Calculated properties

crystal; symmetry; case; method; VBM depth below vacuum [eV]
CsSH; I4/m; (110) surface, ending in H over Cs2S2, from the bulk band edges; r2SCAN+rVV10; 4.54